manganese at the Σ13 (510) symmetric tilt boundary about the [001] axis in fcc copper (areal solute density 1.02 atoms/nm²) was studied in DFT-r2SCAN (remark: this method missed its lab check), where its most negative segregation energy among the sites, from the most stable site in bulk Cu (negative = attractive) equals -0.60 eV.